compound & space group & experimental value & method & K0 [GPa] \\
\hline
AsSSi & #2 & - & r²SCAN+rVV10 & 24 \\
B2N3Th3 & #65 & - & r²SCAN+rVV10 & 195 \\
Rh3Ga & I4/mmm & - & r²SCAN & 241 \\
Au2Bi3 & P63/mmc & - & r²SCAN & 76 \\
radium silicide (RaSi) & #63 & - & r²SCAN & 31 \\
Tl-1201 (CuO5Sr2Tl) & - & - & r²SCAN & 119 \\
palladium metaarsenate & #162 & - & r²SCAN & 167 \\
cubic lead titanate & - & PbTiO3 (tetragonal perovskite, P4mm): bulk modulus 82.4 GPa (powder, 298 K, Birch-Murnaghan fit, K0' fixed at 4, diamond-anvil X-ray diffraction) & r²SCAN & 193 \\